First-principles data

Task: estimate the MS-B86bl result for lithium aluminate (LiAlO2) (space group P6_3/mmc).
Answer: hole mass (harmonic mean over directions) 1.178 m_e

Task: estimate the TASK result for calcium thioaluminate (CaAl2S4) (space group I422) (remark: doubtful).
Answer: hole mass (harmonic mean over directions) 1.139 m_e

Q: What does r2SCAN meta-GGA give for gallium(III) selenide (Ga2Se3) (space group P6_1) (biaxially strained by -0.5% in the (10-10) plane)?
A: The hole mass (harmonic mean over directions) is 0.582 m_e, the energy relative to the unstrained cell is 0.406 meV/atom and the mean in-plane stress, positive in tension is -0.420 GPa.

Task: estimate the HSE06 hybrid DFT result for RbFeF6 (space group R-3).
Answer: hole mass (harmonic mean over directions) 4.361 m_e and largest spin moment on one atom 2.755 μB

Task: estimate the r2SCAN meta-GGA result for Al4SnGeTe2 (space group I-4) (uniaxial [110] strain of -2.4%) (remark: doubtful).
Answer: hole mass (harmonic mean over directions) 0.222 m_e

Task: estimate the HSE06 hybrid DFT result for C12H36Cl12O6S6Tc3 (space group P-1) (under 3 GPa) (remark: doubtful).
Answer: hole mass (harmonic mean over directions) 4.208 m_e

Q: What does r2SCAN meta-GGA give for Ca2AlNbO6 (space group C2/m)?
A: The hole mass (harmonic mean over directions) is 1.855 m_e.

Task: estimate the LMBJ result for BaSrS2O8 (space group P-3m1) (remark: doubtful).
Answer: hole mass (harmonic mean over directions) 3.685 m_e

Task: estimate the r2SCAN meta-GGA result for MgCdZn2O4 (space group R3m) (biaxially strained by +1% in the (11-20) plane).
Answer: hole mass (harmonic mean over directions) 0.769 m_e, energy relative to the unstrained cell 1.539 meV/atom and mean in-plane stress, positive in tension 2.072 GPa

Q: What does rev-vdW-DF2 give for Mg2Al2Se5 (space group P-3m1) (+4.5% shear strain between [1-100] and [0001])?
A: The hole mass (harmonic mean over directions) is 0.715 m_e, the energy relative to the unstrained cell is 1.430 meV/atom and the shear stress is 0.292 GPa.

Task: estimate the r2SCAN+D3(BJ)-ATM result for double perovskite LiLa2TaO6 (remark: doubtful).
Answer: hole mass (harmonic mean over directions) 1.536 m_e

Q: What does mTASK give for InB3N4 (space group Amm2) (biaxially strained by +0.75% in the (010) plane)?
A: The hole mass (harmonic mean over directions) is 0.635 m_e.

Q: What does r2SCAN+rVV10 give for PbGe2Cl6 (space group C2/m) (uniaxial [100] strain of -3%)?
A: The hole mass (harmonic mean over directions) is 2.353 m_e.

Task: estimate the r2SCAN meta-GGA result for RbTlSc2Se4 (space group P-6m2).
Answer: hole mass (harmonic mean over directions) 0.605 m_e, shear modulus (Hill average) 26.70 GPa, Young's modulus (Hill average) 66.98 GPa, elastic constant C11 80.62 GPa and elastic constant C12 27.84 GPa

Task: estimate the TASK result for NaAgMnH6 (space group F-43m) (remark: doubtful).
Answer: hole mass (harmonic mean over directions) 0.698 m_e

Task: estimate the r2SCAN meta-GGA result for Cs2BaPb2Te4 (space group C2/m) (shear strain of +3.6% between the [001] and [010] directions).
Answer: hole mass (harmonic mean over directions) 1.122 m_e, energy relative to the unstrained cell 1.181 meV/atom and shear stress 0.232 GPa

Q: What does DFT (PBEsol) give for Tl4CdHgSi2Se8 (space group P-42m) (using the Tl4CdHgSi2Te8 cell parameters)?
A: The hole mass (harmonic mean over directions) is 1.014 m_e and the median energy of the optical transitions is 3.769 eV.

Q: What does mTASK give for SiI3At (space group Pmn21) (at 6 GPa)?
A: The hole mass (harmonic mean over directions) is 0.630 m_e.

Task: estimate the r2SCAN meta-GGA result for Ba2La2O5 (space group P4/mmm) (on the lattice of Ba2Y2O5) (remark: doubtful).
Answer: hole mass (harmonic mean over directions) 1.082 m_e

Q: What does r2SCAN+D3(BJ) give for SiCl4 (space group I-43m)?
A: The hole mass (harmonic mean over directions) is 2.098 m_e and the median energy of the optical transitions is 11.09 eV.

Task: estimate the DFT (PBEsol) result for Ac2OH4 (space group R-3m).
Answer: hole mass (harmonic mean over directions) 0.580 m_e, shear modulus (Hill average) 33.90 GPa, Young's modulus (Hill average) 89.49 GPa, elastic constant C11 162.1 GPa and elastic constant C12 86.10 GPa

Q: What does DFT (PBEsol) give for BeMn3Te4 (space group P-4m2) (uniaxial [110] strain of +2.25%)?
A: The hole mass (harmonic mean over directions) is 0.786 m_e, the largest spin moment on one atom is 4.093 μB, the energy relative to the unstrained cell is 1.082 meV/atom and the uniaxial stress, positive in tension is 0.593 GPa.

Task: estimate the r2SCAN+D3(BJ) result for neon (Ne) (space group Im-3m) (biaxially strained by +1% in the (001) plane) (remark: doubtful: two programs disagree under rVV10).
Answer: hole mass (harmonic mean over directions) 5.611 m_e

Q: What does PBEsol+SOC give for Ca2CrO3Br (space group P4/nmm) (remark: not the ground state)?
A: The hole mass (harmonic mean over directions) is 2.444 m_e, the largest spin moment on one atom is 2.661 μB and the largest orbital moment on one atom, in size is 0.030 μB.